SiC in P42/mnm / HSE06 hybrid DFT / lowest optical phonon at the zone centre (negative if imaginary) 154.2 cm⁻¹
PtK2S2 in Cmc21, pressurized to 4 GPa / r2SCAN meta-GGA / lowest optical phonon at the zone centre (negative if imaginary) 24.58 cm⁻¹ / mean electronic relative permittivity 5.022 / long-wavelength refractive index (mean over directions) 2.241
Ag2P2O7 in C2/m, +3.38% shear strain between [001] and [010] / MACE-MPA-0 (machine-learned potential) / lowest optical phonon at the zone centre (negative if imaginary) 15.57 cm⁻¹
InMgSrK in F-43m / GGA-PBEsol / lowest optical phonon at the zone centre (negative if imaginary) 53.30 cm⁻¹